Mo3IrO8 [R-3], -1.6% biaxial strain in the (0001) plane / r²SCAN / density of electronic states g(E) within roughly 0.4 eV on either side of the Fermi level 0.217 states/eV per atom / spin polarization P close to the Fermi level 82.55 % / largest local spin magnetic moment μ_spin 1.057 μB
Cd3Mn2Te5 [R-3m], spins alternating (10-10) planes / r²SCAN / density of electronic states g(E) within roughly 0.4 eV on either side of the Fermi level 0.210 states/eV per atom / largest local spin magnetic moment μ_spin 4.317 μB
Ti4Ir7Co [C2/m, #12], at p = 10 GPa / GGA-PBE / density of electronic states g(E) within roughly 0.4 eV on either side of the Fermi level 1.183 states/eV per atom
PbSi5C2Ge4 [Cm, #8] / GGA-PBE / density of electronic states g(E) within roughly 0.4 eV on either side of the Fermi level 0.077 states/eV per atom
Au2In3Al [Cmmm] / r²SCAN (remark: doubtful) / density of electronic states g(E) within roughly 0.4 eV on either side of the Fermi level 0.276 states/eV per atom
Cu12Sn3Sb [Pmm2] / GGA-PBEsol / density of electronic states g(E) within roughly 0.4 eV on either side of the Fermi level 0.241 states/eV per atom
Mo3Nb3Al2C4 [P-3m1, #164], under uniaxial strain of -1.5% in the [11-20] direction, other dimensions fixed / GGA-PBE / density of electronic states g(E) within roughly 0.4 eV on either side of the Fermi level 0.484 states/eV per atom / strain-induced change in total energy 3.885 meV per atom / uniaxial stress (tension positive) -6.244 GPa
NbW3S8 [Pmm2, #25], under uniaxial strain of +2.4% in the [001] direction, other dimensions fixed / r2SCAN+rVV10 / density of electronic states g(E) within roughly 0.4 eV on either side of the Fermi level 0.213 states/eV per atom
NbNi9Ga2 [P4/mmm, #123] / WC (remark: doubtful) / density of electronic states g(E) within roughly 0.4 eV on either side of the Fermi level 0.537 states/eV per atom
NbWTi2O8 [Immm, #71], ε_[100] = +3%, uniaxial / r²SCAN / density of electronic states g(E) within roughly 0.4 eV on either side of the Fermi level 0.571 states/eV per atom / strain-induced change in total energy 8.027 meV per atom / uniaxial stress (tension positive) 7.664 GPa
TaNbC2 [P-3m1] / PW91 / density of electronic states g(E) within roughly 0.4 eV on either side of the Fermi level 0.339 states/eV per atom
Cr7MoN8 [Cm, #8], biaxially strained by -0.75% in the (001) plane / GGA-PBE (remark: doubtful: the cells may differ in a second way, such as a distortion that only some of them made, so their differences needn't come from the stated change) / density of electronic states g(E) within roughly 0.4 eV on either side of the Fermi level 0.618 states/eV per atom / strain-induced change in total energy 0.727 meV per atom / mean biaxial stress (tension positive) -3.804 GPa
GaAl2N2As [Cm, #8] / GGA-PBEsol / density of electronic states g(E) within roughly 0.4 eV on either side of the Fermi level 0.091 states/eV per atom
ZrOs2 [P63/mmc], +1.2% biaxial strain in the (0001) plane / GGA-PBEsol / density of electronic states g(E) within roughly 0.4 eV on either side of the Fermi level 0.923 states/eV per atom / strain-induced change in total energy 6.754 meV per atom / mean biaxial stress (tension positive) 5.157 GPa
CuCr2S2Te2 [Cm, #8], under biaxial strain of -2.25% in the (100) plane, other dimensions fixed / GGA-PBEsol (remark: doubtful) / density of electronic states g(E) within roughly 0.4 eV on either side of the Fermi level 0.403 states/eV per atom / spin polarization P close to the Fermi level 25.71 % / largest local spin magnetic moment μ_spin 2.398 μB / strain-induced change in total energy -17.79 meV per atom / mean biaxial stress (tension positive) -1.589 GPa
MoRu2IrO8 [Pmmm, #47] / GGA-PBE / density of electronic states g(E) within roughly 0.4 eV on either side of the Fermi level 0.615 states/eV per atom / spin polarization P close to the Fermi level 8.65 % / largest local spin magnetic moment μ_spin 0.902 μB